Simulation summary

1. CsRbLiInH6 (No. 156), +1.6% biaxial strain in (0001), no Poisson relaxation: r²SCAN softest optical mode frequency at q = 0 (negative if unstable) 42.05 cm-1, one-third of the trace of the high-frequency dielectric tensor 3.232, long-wavelength index of refraction (isotropic average) 1.798, double refraction (ne − no) 0.057
2. KMgBN2 (No. 119): GGA-PBEsol E_form -0.40 eV per atom
3. RbKAu2SeS (Amm2): GGA-PBEsol cell volume per atom 29.5 Å^3/atom
4. Ru3Si (No. 123): GGA-PBEsol cell volume per atom 12.9 Å^3/atom
5. Y6InBiC2 (No. 225): BEEF-vdW E_form -0.60 eV per atom
6. Nb4Au3 (No. 191): HSE E_form 0.06 eV per atom
7. In3AlNSb3 (No. 38): PET-MAD-S 1.6 (machine-learned potential) (remark: without LO-TO splitting) ω_max(Γ) 450 cm-1
8. SnS2 (tin disulfide) (No. 4): MS0 cell volume per atom 30.5 Å^3/atom
9. Al4NPAs2 (No. 111), biaxially strained by -2% in the (001) plane: GFN1-xTB (tight binding) elastic strain energy 4.987 meV/atom, average in-plane normal stress (+ tensile, − compressive) -2.160 GPa
10. TiTaW4 (No. 65): HSE bulk elastic modulus 259 GPa
11. TaNb2Ru3Ni3Cu3 (No. 2): HSE12s cell volume per atom 13.1 Å^3/atom
12. ScInS2 (No. 160), -3.6% biaxial strain in (0001), no Poisson relaxation: SG4 elastic strain energy 23.24 meV/atom, average in-plane normal stress (+ tensile, − compressive) -5.114 GPa
13. ZrAuZn4 (No. 191), biaxially strained by -0.8% in the (11-20) plane: HSE12s+SOC mean density of states in a window of roughly ±0.2 eV centred on EF 0.358 states/eV per atom
14. Ni2PtAu9 (No. 12): EAM (force field) transverse elastic wave velocity in the polycrystal 1.361 km/s, Debye temperature from elastic constants 182.7 K
15. Zn3MoN4 (No. 121): PET-OMat-S (machine-learned potential) VRH shear modulus G 61.74 GPa, modulus of elasticity (Hill average) 160.8 GPa, elastic tensor component C11 191.7 GPa, elastic tensor component C12 106.3 GPa, elastic tensor component C13 109.6 GPa, elastic tensor component C33 187.3 GPa
16. Mg5ZnO6 (No. 155): rigid-ion Morse (force field) cell volume per atom 11.2 Å^3/atom
17. Mg4NiRh (No. 65), biaxially strained by -1% in the (010) plane: r²SCAN cell volume per atom 16.5 Å^3/atom
18. NiPd3Co4 (No. 21): PBEsol+SOC net spin moment 1.12 μB per atom
19. ZnHfO3 (No. 161): HSE (remark: doubtful: it includes the strain energy of another functional's geometry) E_form -2.73 eV per atom
20. W3Rh (No. 221), in the unit cell of W3Ag: MS0 mean density of states in a window of roughly ±0.2 eV centred on EF 0.960 states/eV per atom, average vF 5.867 10⁵ m/s
21. SrLaAg2Si2 (No. 164): r²SCAN density ρ 5.652 g/cm^3, mean nearest-neighbor separation 2.799 Å, lattice constant a 4.401 Å, c 8.732 Å, average distance from the Si site to its 3 nearest neighbors 2.544 Å
22. Zr2Ti3Ir (No. 166): r²SCAN+SOC mean density of states in a window of roughly ±0.2 eV centred on EF 1.086 states/eV per atom
23. ZrPtPd2 (No. 63): LDA theoretical Eg 0.00 eV
24. Ca2C3 (No. 58): r²SCAN one-third of the trace of the high-frequency dielectric tensor 5.592, long-wavelength index of refraction (isotropic average) 2.365
25. Fe2BiSbO8 (No. 71): HISS (remark: not the ground state) max. atomic spin moment ms 4.278 μ_B
26. Cu10InSn (No. 12): HSE12s theoretical Eg 0.00 eV
27. ordered TiSb0.5P0.5 (No. 194): r²SCAN cell volume per atom 18.0 Å^3/atom
28. ZrSiO4 (zirconium silicate) (No. 216), in the unit cell of TiSiO4: r²SCAN0 theoretical Eg (direct) 7.540 eV
29. Mg2Y3In (No. 164): MS-PBEl mean density of states in a window of roughly ±0.4 eV centred on EF 0.782 states/eV per atom
30. ordered ZnS0.5Se0.5 (No. 115): LDA softest optical mode frequency at q = 0 (negative if unstable) 56.62 cm-1
31. Sc2BN3 (No. 12): HSE cell volume per atom 10.7 Å^3/atom
32. TaNb5C3 (Cm): HISS theoretical Eg 0.00 eV